Computed values

[DFT (PBEsol)] Zn/Ti co-substituted AlN in the layered hexagonal phase, kept flat, with cation-site fractions of 12.5% and 12.5%, respectively, unstressed, disorder represented by a single Al36Zn6Ti6N48 quasirandom cell (remark: not checked against measurements): energy difference from the wurtzite phase, E − E_wurtzite = 124.3 meV per formula unit
[HSE06 on r2SCAN+rVV10 geometries] layered hexagonal AlN alloyed with Y (16.7% of the cation sublattice), flat layers imposed, unstressed, disorder represented by a single Al40Y8N48 quasirandom cell (remark: not checked against measurements): energy difference from the wurtzite phase, E − E_wurtzite = 230.0 meV per formula unit
[r2SCAN+rVV10] nonpolar layered hexagonal Al0.75Sc0.25N with its layers held flat and zinc substituting for 4.17% of the cations and oxygen for 4.17% of the anions, unstressed, disorder represented by a single Al34Sc12Zn2N46O2 quasirandom cell (remark: not checked against measurements): energy difference from the wurtzite phase, E − E_wurtzite = 130.2 meV per formula unit
[DFT (PBEsol)] layered hexagonal (held flat) Al0.67Sc0.33N with Gd on 4.17% of the cation sites, stress-free, one quasi-random Al30Sc16Gd2N48 cell (remark: not checked against measurements): energy difference from the wurtzite phase, E − E_wurtzite = 61.1 meV per formula unit
[r2SCAN meta-GGA] Er-doped rocksalt AlN with 33.3% of the cation sites substituted, unstressed, disorder represented by a single Al32Er16N48 quasirandom cell (remark: the same calculation in r2SCAN+rVV10 missed its lab check): energy difference from the wurtzite phase, E − E_wurtzite = 325.8 meV per formula unit
[DFT (PBEsol)] ZB GaN containing 8.33% zinc and 8.33% titanium (cation basis), unstressed, disorder represented by a single Ga40Zn4Ti4N48 quasirandom cell (remark: not checked against measurements): energy difference from the wurtzite phase, E − E_wurtzite = -2.1 meV per formula unit
[DFT (PBEsol)] layered hexagonal Al0.83Sc0.17N alloyed with Ga (8.33% of the cation sublattice), flat layers imposed, unstressed, disorder represented by a single Al36Sc8Ga4N48 quasirandom cell (remark: not checked against measurements): energy difference from the wurtzite phase, E − E_wurtzite = 135.2 meV per formula unit
[r2SCAN meta-GGA] layered hexagonal (held flat) ZnO, stress-free (remark: not checked against measurements): energy difference from the wurtzite phase, E − E_wurtzite = 118.8 meV per formula unit
[r2SCAN meta-GGA] zinc-blende-type Al0.83Sc0.17N alloyed with Gd at a cation fraction of 8.33%, unstressed, disorder represented by a single Al36Sc8Gd4N48 quasirandom cell (remark: not checked against measurements): energy difference from the wurtzite phase, E − E_wurtzite = 83.4 meV per formula unit
[DFT (PBEsol)] rock salt-type AlN:Mg,Ti (16.7% Mg, 16.7% Ti, relative to all cations), unstressed, disorder represented by a single Al32Mg8Ti8N48 quasirandom cell (remark: the same calculation in r2SCAN+rVV10 missed its lab check): energy difference from the wurtzite phase, E − E_wurtzite = 24.6 meV per formula unit
[DFT-LDA] zinc- and oxygen-doped cubic rocksalt Al0.75Sc0.25N (8.33% of cation sites and 8.33% of anion sites, respectively), unstressed, disorder represented by a single Al32Sc12Zn4N44O4 quasirandom cell (remark: the same calculation in r2SCAN+rVV10 missed its lab check): energy difference from the wurtzite phase, E − E_wurtzite = 85.2 meV per formula unit
[r2SCAN+rVV10] Yb-doped rocksalt AlN with 8.33% of the cation sites substituted, unstressed, disorder represented by a single Al44Yb4N48 quasirandom cell (remark: this method missed its lab check): energy difference from the wurtzite phase, E − E_wurtzite = 314.7 meV per formula unit
[r2SCAN+rVV10] Cd-doped rocksalt ZnO with 50% of the cation sites substituted, unstressed, disorder represented by a single Zn24Cd24O48 quasirandom cell (remark: this method missed its lab check; an electronic state is unsure): energy difference from the wurtzite phase, E − E_wurtzite = 28.4 meV per formula unit
[r2SCAN+rVV10] layered hexagonal (held flat) GaN with As on 8.33% of the anion sites, no applied stress or strain, modeled with a Ga48N44As4 cell (remark: not checked against measurements): energy difference from the wurtzite phase, E − E_wurtzite = 534.9 meV per formula unit
[r2SCAN+rVV10] calcium- and oxygen-doped cubic rocksalt AlN (8.33% of cation sites and 8.33% of anion sites, respectively), unstressed, disorder represented by a single Al44Ca4N44O4 quasirandom cell (remark: this method missed its lab check): energy difference from the wurtzite phase, E − E_wurtzite = 310.6 meV per formula unit
[HSE06 on r2SCAN+rVV10 geometries] Er-doped rocksalt AlN with 16.7% of the cation sites substituted, unstressed, disorder represented by a single Al40Er8N48 quasirandom cell (remark: the same calculation in r2SCAN+rVV10 missed its lab check): energy difference from the wurtzite phase, E − E_wurtzite = 362.9 meV per formula unit